First-principles data

- Bi2Ba4O (space group P21/m, monoclinic), v_Bi (q = 0) center (8-fold site), cell size N_atoms = 28: DFT (r2SCAN) total spin moment ms of the cell 1 Bohr magnetons
- ZnMgSi2O6 (space group C2/c, monoclinic): DFT (r2SCAN) me* 0.47 m₀
- ordered PtSe1.6Te0.4 (space group P-3m1, trigonal), v_Se (q = 0) center (site 4 of 4), cell size N_atoms = 45: GFN1-xTB (tight binding) DOS within ~0.4 eV of EF 0.367 states/eV per atom
- In8AuLa2 (space group P4/mmm, tetragonal), Gd_La center, sublattice concentration 1/8: DFT (r2SCAN) DOS within ~0.4 eV of EF 0.412 states/eV per atom, spin polarization ratio near the Fermi energy -0.83 %, total spin moment ms of the cell 7.03 Bohr magnetons, largest local magnetic moment (spin contribution) 7.221 Bohr magnetons
- cadmium silicon diphosphide (CdSiP2) (space group I-42d, tetragonal), (110) surface, film thickness 14.0 Å: HISS+SOC EA 4.11 eV
- CsCoC4O4 (space group I-4), neutral C vacancy, 40-atom cell, from the pure elements: DFT (PBEsol) defect formation energy 1.75 eV
- CoNaCs2F6 (space group R-3m, rhombohedral): DFT (r2SCAN) a 6.257 angstrom, length of lattice vector c 30.01 angstrom; vs experiment: a = 6.24, c = 30.3 Å (12L elpasolite, Cs2NaCrF6 type)
- FePtCu (space group Imm2), (010) surface, 9.1 Å film: HISS (remark: doubtful: it includes the strain energy of another functional's geometry) surface energy γ 1.68 J/m²
- NiPdFeMn (space group P3m1, trigonal), Pt_Ni center, 25% Pt-doped: TM (remark: doubtful) DOS within ~0.4 eV of EF 1.049 states/eV per atom, spin polarization ratio near the Fermi energy 0.55 %, total spin moment ms of the cell 1.732 Bohr magnetons, largest local magnetic moment (spin contribution) 2.138 Bohr magnetons
- orthorhombic Pt3Si: hybrid DFT (HSE06) DOS within ~0.4 eV of EF 0.217 states/eV per atom
- ZnGeN2 (space group R3m), (11-20) surface, 9.6 Å film: hybrid DFT (HSE06) ionization potential 6.00 eV
- Sn2Si3C4Ge (space group Imm2), (010) surface, 5.1 Å film: r2SCAN+SOC DOS within ~0.2 eV of EF 0.430 states/eV per atom
- BiInAg(100) surface (space group Immm, orthorhombic), film thickness 8.3 Å: DFT (LDA) work function 4.22 eV
- Zr3Te2Se (space group Cmcm, orthorhombic): HISS+SOC calculated bandgap energy 0.00 eV
- K2NiF4-type ZrBa2O4, Zn_Zr center, sublattice concentration 1/5: hybrid DFT (HSE06) (remark: doubtful: it includes the strain energy of another functional's geometry) substitution energy 10.70 eV
- MnIn2TeO8 (space group Cmmm, orthorhombic), Tl_In center, 25% Tl-doped: HLE17 total spin moment ms of the cell 6.007 Bohr magnetons, largest local magnetic moment (spin contribution) 3.145 Bohr magnetons